Simulation summary

When ZnHg3Se2Te2 (space group R3m) is calculated with Stillinger-Weber (force field) (remark: without LO-TO splitting), the top zone-centre optical mode is 295 cm^-1.
We ran PBEsol on Ni3PtFeMn (space group P4mm) (remark: without LO-TO splitting) and found that its top zone-centre optical mode is 282 cm^-1.
When VTa2O6 (space group P-31m) is calculated with PET-OMat-S (machine-learned potential) (remark: without LO-TO splitting), the top zone-centre optical mode is 699 cm^-1.
When AgCuAu2Sn2 (space group Cmme) is calculated with PBEsol (remark: without LO-TO splitting), the top zone-centre optical mode is 184 cm^-1.
When IrAgCs2Cl6 (space group Fm-3m) is calculated with PET-OMat-S (machine-learned potential) (remark: without LO-TO splitting), the top zone-centre optical mode is 300 cm^-1.
We ran MACE-MPA-0 (machine-learned potential) on RuZn4 (space group I4/m) (remark: without LO-TO splitting) and found that its top zone-centre optical mode is 164 cm^-1.
When MgRuNiGa (space group F-43m) is calculated with MACE-MPA-0 (machine-learned potential) (remark: without LO-TO splitting), the top zone-centre optical mode is 305 cm^-1.
When Hg4CdSSe4 (space group Imm2) is calculated with SevenNet-l3i5 (machine-learned potential) (remark: without LO-TO splitting), the top zone-centre optical mode is 217 cm^-1.